Simulation summary

formula	space group	method	result
tetragonal Pd5Au2Sn	I4/mmm	r2SCAN	lightness (L*) 83; a* (CIELAB colour) 1; CIELAB b* 5; CIE 1976 a,b chroma 5
TlCuOsCl6	C2	r²SCAN+rVV10	electron band mass 6.50 m0
orthorhombic La3CoBi	Pnma	r²SCAN+rVV10	density of states at the Fermi level with spin-orbit coupling 0.57 per eV per atom
La2Zr2O5Se2	I4/mmm	r2SCAN	mean Bader charge on lanthanum atoms 1.98 e; mean Bader charge on zirconium atoms 2.63 e; mean Bader charge on oxygen atoms -1.35 e; mean Bader charge on selenium atoms -1.23 e
tetragonal TbCu2Si2	I4/mmm	r2SCAN	real permittivity ε′ at 633 nm -0.48; absorptive part ε2 of the complex permittivity for 633 nm light 20
orthorhombic Ag2NiCl4	Cmmm	HSE06	largest magnitude of the magnetisation integrated over one Ni-centred atomic sphere 1.70 Bohr magnetons
monoclinic LaGaBr4	C2/m	r²SCAN+rVV10	m*_DOS,h 5.2 m0; effective density of states in the valence band at 300 K 3e+20 cm⁻³; energy spacing of the two uppermost valence bands 1.15 eV
rhombohedral MgTiNi2Sn2	R3m	r2SCAN	intraband plasma frequency 3.50 eV; root-mean-square Fermi velocity 3.42 ×10⁵ m/s; ρλ 15.7 ×10⁻¹⁶ Ω m²; minimum plasma frequency 2.71 eV; largest intraband plasma frequency 3.83 eV; resistivity–mean free path product along the best axis 12.7 ×10⁻¹⁶ Ω m²